Computed values

* zincblende SiC, point defect Fe_C, charge state +1, 1 unpaired electron, off-center Fe, resembling a vacancy-interstitial pair: r2SCAN iron–silicon separation (2 closest Si atoms neighbouring Fe or its initial position) 2.10 angstrom, longitudinal force constant between Fe and each of the 2 nearest Si atoms neighboring it or its starting site 14.9 eV/Å², d(Fe–Si) for the 3rd closest Si neighboring Fe or its starting site 2.12 angstrom, Fe–Si stretching force constant for the 3rd nearest Si among the neighbors of Fe and of its initial site 12.8 eV/Å², iron–carbon separation (2 closest C atoms neighbouring Fe or its initial position) 2.21 angstrom, longitudinal force constant between Fe and each of the 2 nearest C atoms neighboring it or its starting site 3.4 eV/Å²